Compound, Functional, Remark, Result
h-BN monolayer/NbS2 interface, r²SCAN+rVV10 with HSE06 band edges, -, electron Schottky barrier 4.993 eV; hole Schottky barrier 0.627 eV
Al(111) coating on MgF2(101), r²SCAN+rVV10 with HSE06 band edges, -, electron Schottky barrier 2.53 eV
Cr3Si/BAs(001) Schottky contact, r²SCAN with HSE06 band edges, this method failed a lab check: a barrier's change between two contacts on one III–V crystal; this method failed a lab check: a barrier's change between two nitrides or other such compounds on Si or Ge, electron Schottky barrier 1.19 eV; hole Schottky barrier 0.57 eV
Cd/GaSb(110) Schottky contact, r²SCAN with HSE06 band edges, this method failed a lab check: a barrier's change between two contacts on one III–V crystal; this method failed a lab check: a barrier's change between two nitrides or other such compounds on Si or Ge, electron Schottky barrier 0.53 eV; hole Schottky barrier 0.01 eV
Sb(0001) coating on NaCl(001), r²SCAN+rVV10 with HSE06 band edges, -, electron Schottky barrier 3.55 eV
"Ru2Si on Si(001), with segregated Er", r²SCAN with HSE06 band edges, this method failed its lab check; 4f levels left out, electron Schottky barrier 0.55 eV; hole Schottky barrier 0.56 eV
Hf(10-11)/BaCu2S2(001), r²SCAN+rVV10 with HSE06 band edges, this method failed a lab check: a barrier's change between two metals on one substrate, electron Schottky barrier 1.06 eV; hole Schottky barrier 0.97 eV
Y3Si5/InGaAs2(001) Schottky contact, r²SCAN with HSE06 band edges, this method failed a lab check: a barrier's change between two contacts on one III–V crystal; this method failed a lab check: a barrier's change between two nitrides or other such compounds on Si or Ge, electron Schottky barrier -0.36 eV; hole Schottky barrier 0.88 eV